First-principles data

| Crystal | Case | Method | Shortest bond from adsorbate N to surface Ge [Å] | Largest change in Si-N bond length on adsorption [Å] | Largest change in Si-C bond length on adsorption [Å] | Largest change in N-H bond length on adsorption [Å] |
|---|---|---|---|---|---|---|
| SiMe3(NHSiMe3) adsorbed on bare Ge(100), with buckled dimers (p(2×2)) | not dissociated, surface concentration 0.78E14 cm-2 | r2SCAN+rVV10 | 2.22 | 0.098 | -0.026 | 0.017 |